{"compound": "fluorinated anatase TiO2(001), with 4.7 terminal F per nm²", "system": "recoil ejection of O from the surface, kick along the outward normal to the O atom, which has 3 O-Ti bonds to the surface and lies 1.90 Å below the highest atom, 1.28 nm² cell at 0 K, one trajectory after a recoil of 13.44 eV", "method": "r²SCAN molecular dynamics", "rise of the O (at 4.3 fs) [Å]": 0.54, "rise of the O (at 8.93 fs) [Å]": 1.07, "rise of the O (at 13.35 fs) [Å]": 1.52, "rise of the O (at 19.82 fs) [Å]": 2.04, "rise of the O (at 27.53 fs) [Å]": 2.56, "rise of the O (at 36.82 fs) [Å]": 3.05}